According to GGA-PBEsol, BeZn3SeTeS2 in Pmm2 has a conduction-band effective mass of 0.21 m0.
At the HSE06 level, Cs₃HF₂ in P3̄m1 shows a conduction-band effective mass of 0.49 m0.
At the LDA (VWN) level, LiZrRuP in F-43m shows a conduction-band effective mass of 0.57 m0.
According to HSE06, K₂AsOF₅ in I4mm has a conduction-band effective mass of 0.73 m0.
At the LDA level, Cu₃TaS₃Te in R3m shows a conduction-band effective mass of 1.16 m0.
According to rVV10, GaSBr in C2/m (remark: doubtful) has a conduction-band effective mass of 0.53 m0.
At the r²SCAN level, cesium rubidium potassium iodide (CsRbK₂I₄) in P2/m shows a conduction-band effective mass of 0.35 m0.
According to vdW-DF-cx, RbAlSiO₄ in I4̄ has a conduction-band effective mass of 0.49 m0.
According to GGA-PBEsol, yttrium silver fluoride (YAgF₄) in P4/mmm has a conduction-band effective mass of 0.55 m0.
According to HSEsol+SOC, magnesium mercury zinc oxide (Mg₂HgZn₂O₅) in R3m has a conduction-band effective mass of 0.32 m0.
At the PBEsol+D3 level, sodium bismuth sulfide (Na₃BiS₄) in I4̄2m shows a conduction-band effective mass of 0.55 m0.
At the GGA-PBEsol level, KNa₂TlBrCl₃ in Pm (remark: doubtful) shows a conduction-band effective mass of 0.72 m0.